Calculated properties

CaKBr3 in Cmcm by r2SCAN+rVV10 -> lowest optic-mode frequency ω_opt,min 43 1/cm, highest zone-centre vibrational frequency including the LO shift 254 1/cm, total bandwidth of hyperbolic dispersion 117 1/cm, lowest IR-active phonon frequency 43 1/cm
Bi2YO4I in P4/mmm by r2SCAN+rVV10 -> lowest optic-mode frequency ω_opt,min 60 1/cm, highest zone-centre vibrational frequency including the LO shift 538 1/cm, total bandwidth of hyperbolic dispersion 225 1/cm
ordered Cs0.5Rb0.5F in Pmmn by r²SCAN -> lowest optic-mode frequency ω_opt,min 45 1/cm, lowest IR-active phonon frequency 150 1/cm, negative-permittivity bandwidth in the 30–330 cm⁻¹ range 105 1/cm
Pb13Rh2Ni2Y3 in P4232 by r²SCAN -> lowest optic-mode frequency ω_opt,min 5 1/cm, highest Γ-point phonon frequency without LO–TO splitting 171 1/cm, Y vibrational wavenumber (in phase with its own images) 75 1/cm
CuBi2CsS4 in Cmc21 by r2SCAN+rVV10 -> lowest optic-mode frequency ω_opt,min 23 1/cm, highest zone-centre vibrational frequency including the LO shift 309 1/cm, Cs vibrational wavenumber (in phase with its own images) 68 1/cm
InTeI in Pmmn by r2SCAN+rVV10 -> lowest optic-mode frequency ω_opt,min 20 1/cm, highest zone-centre vibrational frequency including the LO shift 171 1/cm
LiN3 in C2/m by r²SCAN -> lowest optic-mode frequency ω_opt,min 117 1/cm, highest Γ-point phonon frequency without LO–TO splitting 2160 1/cm, RMS phonon frequency 747 1/cm
PdSeS in P212121 by r2SCAN+rVV10 -> lowest optic-mode frequency ω_opt,min 23 1/cm, highest zone-centre vibrational frequency including the LO shift 383 1/cm